Simulation summary

α-cristobalite SiO2(101) slab bearing 4.9 single silanols (≡Si-OH) per square nanometer of surface, band of the rock of CH3 bonded to C (mixed with the skeletal bend at N bonded to two C and Hf; the 7th highest in wavenumber of 7 such; one mode per cell) at the reacting site after the step O-H* + Hf(NEt2)4 → O-Hf(NEt2)3* + HNEt2, 1.6 nm² cell
functional: rev-vdW-DF2
remark: not checked against measurements; the product may have lower forms; less sure, as it couples to atoms that were held
absolute IR intensity A per cell (E-field perpendicular to the surface): 0.1 km/mol